Computed values

Q: What does LAK ΔSCF on r2SCAN geometries give for an O atom (neighbours Ga at 1.84 Å (which has 4 O), Ga at 1.86 Å (5 O), In at 2.05 Å (6 O); 3.53 Å from the defect) at an O vacancy with one H 4.3 Å away (charge -1; as H on metal; the missing O was bonded to 2 In and 1 Ga; the metals nearest to the vacant site are In at 1.8 Å, In at 2.0 Å, In at 2.2 Å, In at 2.3 Å and In at 3.8 Å) in non-crystalline In-Ga oxide of metal composition In:Ga = 2:1 (remark: not checked against measurements; a learned potential made the glass; it may ionize in a larger cell; metals trap two of the electrons, and in HSE06 such forms are almost never as stable as charge +1; without the cell's charged background, about 0.2 eV higher per unit of positive charge)?
A: The oxygen 1s core-level binding energy minus its mean value in the film without defects is -0.53 eV.

Task: estimate the PBEsol ΔSCF on r2SCAN+rVV10 geometries result for an O atom (in ClMoO2; bonded to Mo) of reacted MoO2Cl2 (split into ClMoO2 (on O and Ti) and Cl (on Ti)) on bare (110) surface of rutile TiO₂ (coverage = 0.87/nm2) (remark: not checked against measurements; other products may be lower).
Answer: EB(O 1s) − EB(O 1s, O bonded to Mo in MoO₂Cl₂ gas) -1.37 eV

Task: estimate the r2SCAN ΔSCF result for an O atom (neighbours Zn at 1.90 Å (which has 3 O), Zn at 1.95 Å (4 O), Zn at 2.02 Å (4 O), Zn at 2.16 Å (5 O); 2.62 Å from the defect) at an O vacancy holding one H (charge -1; as H on metal; the missing O was bonded to 2 In and 1 Zn; nearest metals Zn at 1.9 Å, In at 2.1 Å, In at 2.2 Å, Zn at 2.6 Å and Zn at 2.9 Å) in non-crystalline In-Zn oxide of metal composition In:Zn = 1:3 (remark: not checked against measurements; a learned potential made the glass; it may ionize in a larger cell; metals trap two of the electrons, and in HSE06 such forms are almost never as stable as charge +1; without the cell's charged background, about 0.2 eV higher per unit of positive charge).
Answer: oxygen 1s core-level binding energy minus its mean value in the film without defects 0.09 eV

Q: What does HSE06 ΔSCF on r2SCAN geometries give for an O atom (of a hydroxyl; neighbours Ga at 1.95 Å (which has 5 O), In at 2.15 Å (6 O); H at 1.011 Å; 1.01 Å from the defect) at interstitial H (charge -1; as a hydroxyl; nearest metals Ga at 2.3 Å, In at 2.7 Å, Zn at 2.7 Å, In at 2.9 Å and In at 3.0 Å) in amorphous In-Ga-Zn oxide (In:Ga:Zn = 2:1:3) (remark: a learned potential made the glass; the structure isn't a minimum in HSE06; it may ionize in a larger cell; metals trap two of the electrons, and in HSE06 such forms are almost never as stable as charge +1; without the cell's charged background, about 0.2 eV higher per unit of positive charge)?
A: The oxygen 1s core-level binding energy minus its mean value in the film without defects is 1.18 eV.

Q: What does LAK ΔSCF on r2SCAN geometries give for an O atom (of a hydroxyl; neighbours Ga at 1.85 Å (which has 4 O), Zn at 1.97 Å (4 O); H at 0.996 Å; 1.0 Å from the defect) at interstitial H (charge -1; as a hydroxyl; nearest metals Ga at 2.3 Å, Zn at 2.5 Å, Ga at 2.5 Å, Ga at 2.8 Å and Zn at 3.0 Å) in amorphous indium gallium zinc oxide with an atomic ratio of In:Ga:Zn = 1:1:2 (remark: a learned potential made the glass; metals trap two of the electrons, and in HSE06 such forms are almost never as stable as charge +1; includes a lasting rearrangement of the glass; without the cell's charged background, about 0.2 eV higher per unit of positive charge)?
A: The oxygen 1s core-level binding energy minus its mean value in the film without defects is 1.25 eV.

Q: What does HSE06 ΔSCF on r2SCAN geometries give for an O atom (of a hydroxyl; neighbours Zn at 2.09 Å (which has 4 O), In at 2.19 Å (6 O), In at 2.36 Å (6 O); H at 0.987 Å; 0.99 Å from the defect) at interstitial H (charge -1; as a hydroxyl; nearest metals Zn at 2.5 Å, Ga at 2.7 Å, In at 2.7 Å, Zn at 2.7 Å and In at 2.9 Å) in amorphous indium gallium zinc oxide with an atomic ratio of In:Ga:Zn = 3:1:1 (remark: a learned potential made the glass; it may ionize in a larger cell; metals trap two of the electrons, and in HSE06 such forms are almost never as stable as charge +1; without the cell's charged background, about 0.2 eV higher per unit of positive charge)?
A: The oxygen 1s core-level binding energy minus its mean value in the film without defects is 0.31 eV.

Q: What does RPBE ΔSCF on r2SCAN+rVV10 geometries give for an O atom (bonded to H and C, and to 2 Ta of the surface) of intact adsorbed EtOH on clean Ta(110) (coverage = 0.81/nm2) (remark: not checked against measurements; at best metastable, as a reacted form is lower)?
A: The core-level O 1s binding-energy shift (relative to O bonded to H and C in gaseous EtOH, after adding the adsorbate-free surface's work function) is -0.35 eV.

Task: estimate the HSE06 ΔSCF result for an O atom (bonded to 3 Al at 1.73 to 2.15 Å; 4.5 Å from the defect's centre; 3.4 Å into the amorphous Al2O3 from the interface) at an O vacancy (charge 0; 2.6 Å into the amorphous Al2O3 from the interface) in a stack of Al₂O₃ (amorphous) on Ga₂O₃(2̄01) (β phase) (remark: atoms' shifts narrowly missed their lab check; one small model of the interface; the glass has partly ordered; includes this model's interface dipole).
Answer: shift in O 1s binding energy relative to the average O 1s line in pristine β-Ga₂O₃ -0.10 eV